Crystal & Space group & Functional & Shear modulus (VRH average) [GPa] & VRH Young's modulus [GPa] & Single-crystal elastic constant C11 [GPa] & Single-crystal elastic constant C12 [GPa] & Single-crystal elastic constant C13 [GPa] & Single-crystal elastic constant C33 [GPa] \\
\hline
Nb$_{3}$V$_{3}$Sn$_{2}$ & R32, #155 & MACE-MPA-0 (machine-learned potential) & 54.48 & 142.6 & 192.2 & 106.2 & 84.41 & 187.6 \\